formula	space group	system	method	density of states within about 0.2 eV of the Fermi level [states/eV per atom]	mean Fermi velocity [10⁵ m/s]	energy relative to the C2/m structure [meV/atom]
cobalt monogermanide (CoGe)	#194	initial symmetry P63/mmc	r2SCAN	0.536	5.148	54.37